Computed values

At the TASK level, interstitial H near the SiO<sub>2</sub>/Si<sub>0.75</sub>Ge<sub>0.25</sub>(001) interface, with the Si<sub>0.75</sub>Ge<sub>0.25</sub> strained to Si (6.8 Å deep in Si<sub>0.75</sub>Ge<sub>0.25</sub> (interface 2), coordination 1 Ge + 1 Si in charge state +1, 1 Si in charge state -1) (remark: one site in one model; its depth differs with its charge; the same calculation in HSE06 missed its lab check) shows a +1/-1 CTL relative to the Si<sub>0.75</sub>Ge<sub>0.25</sub> VBM of 0.35 eV.
At the TASK level, V_Si near the fully strained Si<sub>0.75</sub>Ge<sub>0.25</sub>/Si(001) heterointerface (d = 4.8 Å from interface 1 into Si<sub>0.75</sub>Ge<sub>0.25</sub>, NN: 4 Si) (remark: one site in one model; a nearby site is lower; a lower state of another sort isn't counted; includes a wider rearrangement of the stack; the same calculation in HSE06 missed its lab check) shows a 0/-1 CTL relative to the Si<sub>0.75</sub>Ge<sub>0.25</sub> VBM of 0.38 eV and a -1/-2 CTL relative to the Si<sub>0.75</sub>Ge<sub>0.25</sub> VBM of 0.44 eV.
At the hybrid DFT (HSE06) level, an O vacancy with added H near the interface of HfO2/SiO2 on Si0.75Ge0.25(001) strained to Si (0.1 Å into the amorphous SiO2 from interface 1, the upper (001) face of Si0.75Ge0.25 against SiO2) (remark: one site in one model; a metastable level; this method missed its lab check) shows a +1/0 CTL relative to the Si<sub>0.75</sub>Ge<sub>0.25</sub> VBM of 0.65 eV and a 0/-1 CTL relative to the Si<sub>0.75</sub>Ge<sub>0.25</sub> VBM of 0.57 eV.